DFT results

B-O bond-breaking reaction in wet etching of borosilicate glass (modeled as a B(OH)₂-OSi(OH)₃ cluster) by aqueous HF, 1 further explicit water, etchant at 1 mol/L, associative path by ωB97M-V/SMD//B3LYP-D4 (remark: this method missed its lab check) → effective activation Gibbs energy at 25 °C (maximum rise above the lowest preceding minimum, reactants included) 66.5 kJ mol⁻¹, common logarithm of the transition-state theory (TST) rate per bond per second in 1 molar etchant at 25 °C 1.1, log_10 of the per-bond second-order Eyring rate constant (M⁻¹ s⁻¹) at 25 °C in the dilute limit 1.1
monoclinic hafnium(IV) oxide (P2₁/c, No. 14), La(Hf)-Nb(Hf) associate, charge +1, spin 1/2, about C1 symmetry, nucleus: Hf with 7 O at 2.02 to 2.50 Å, 2.5 Å from the atom with the most spin by DD-PBE0 on HSE06 geometries (remark: the isotropic part lacks core polarization) → A_iso(¹⁷⁷Hf) -20.8 MHz, axial part (A∥ − A_iso)/2 of the ¹⁷⁷Hf hyperfine tensor -0.91 MHz
TiC (Fm-3m), Y on Ti's site, rich limits set by the pure elements or spontaneous vacancies, ignoring other compounds by r²SCAN (remark: not checked against measurements) → defect formation energy of dissolved Y, Ti-rich chemical potentials, bulk Y reference 2.17 eV, defect formation energy of dissolved Y, C-rich chemical potentials, bulk Y reference 1.37 eV
surface reaction C₂H₄_ads → CH₂CH_ads + H_ads on single-crystal Ir(100) by rev-vdW-DF2 (remark: not checked against measurements) → ΔE_r (each adsorbed species calculated separately) -0.41 eV
α-cristobalite SiO₂(101) slab with 4.9 single Si–OH groups per square nanometer of surface, reaction O-AlMe(OiPr)* + N2H4 → O-Al(OiPr)(NHNH2)* + CH4 (co-reactant's ligand exchange; following O-H* + AlMe2(OiPr) → O-AlMe(OiPr)* + CH4; the grafted Al is bonded to one O and one OH of the surface), 1.63 nm² cell by r²SCAN+rVV10 → saddle-point distance R(H···C) of the bond formed in the reaction 1.43 Å, saddle-point distance R(Al···N) of the bond formed in the reaction 1.89 Å, TS bond length of the scissile N-H bond 1.37 Å, TS bond length of the scissile Al-C bond 2.12 Å, lower bound on the imaginary barrier frequency ω‡ 1316 cm⁻¹
H loss from adsorbed AlH(CH₃)₂ to give Al(CH₃)₂* and H* on the Al/Co termination of CoAl(110) after preadsorption of 6.6 CH₃/nm², 0.91 nm² cell by optB88-vdW//rev-vdW-DF2 (remark: the same calculation in rev-vdW-DF2 missed its lab check on clean surfaces' barriers) → TS energy vs. gas-phase reactant -1.59 eV, coverage-induced shift of the transition-state energy from its clean-surface value, both relative to the gas phase 0.85 eV
elemental ruthenium (P6₃/mmc, No. 194), brittle cleavage along a (0001) sheet of Ta solutes occupying Ru lattice sites, 7.9 Ta per nm² or 1 per 2 primitive cells of the plane, neutral cell, cut between atomic planes 2.13 Å apart by r²SCAN+rVV10 on r²SCAN geometries (remark: the same calculation in r2SCAN missed its lab check) → E_seg per Ta atom (bulk → relaxed cleavage surface, negative values weaken cohesion) -0.12 eV, relative change in relaxed cleavage energy compared with the pristine crystal -2.3 %
amorphous In-Zn oxide (In:Zn = 5:1), O atom (bonded to 3 In; 3.87 Å from the defect) at an O vacancy (charge +2; the missing O was bonded to 3 In; nearest metals In at 2.1 Å, In at 2.1 Å, In at 2.7 Å, Zn at 3.0 Å and In at 3.8 Å) by r²SCAN (remark: such values missed their lab check; a learned potential made the glass) → ¹⁷O C_Q 3.40 MHz, asymmetry η_Q of the quadrupole coupling tensor 0.66
reaction Ni(CH2CHCH2)Cp(g) + AlI3(g) → NiAl(s) + CpH(g) + 1/2 CH2CHCHCH2(g) + 1/2 C2H2(g) + 3/2 I2(g) by RPBE//rev-vdW-DF2 (remark: this method missed its lab check, putting depositions too far uphill) → electronic energy of reaction 2.19 eV, reaction free energy at 200 °C with each gas at 1 bar 1.14 eV, reaction free energy at 300 °C with each gas at 1 bar 0.94 eV, reaction free energy at 400 °C with each gas at 1 bar 0.74 eV
bare CoSi2(111), ending in a Si-Co-Si trilayer, ordered monolayer of the carboxylic acid C7H6O2 (R-COOH → RCOO* + ½ H2, R = phenyl), 4.1 molecules per nm², 2 per cell by rev-vdW-DF2 (remark: not checked against measurements) → per-molecule reaction energy ΔE_r (from the uncoated surface and gaseous reactant, ΔE_r < 0 favorable) -1.68 eV, area-normalized reaction energy with respect to the uncoated substrate and the vapor (negative values favorable) -6.9 eV/nm², substrate work function before coating 5.32 eV
initial complex formed between MoF₅ and SiF₂ in the gas phase en route to the insertion product Mo(SiF₃)F₄, doublet by ωB97X-D3(BJ) → S − ΣS(free reactants) at 298 K, 1 bar -175.3 J/(mol K), length of the additional Mo-F bond between the two reactants 2.08 Å, MBO of the extra Mo–F bond between the two reactants 0.40, Hirshfeld charge of the first reactant fragment 0.07 e, total spin population on the atoms of the first reactant 0.97
single silver atom on the TiN(111) surface capped by a full NH monolayer at the lattice sites of the next nitrogen layer by rev-vdW-DF2 (remark: the same calculation in r2SCAN+rVV10 missed its lab check on barriers; an idealized termination) → lowest hopping diffusion barrier 0.022 eV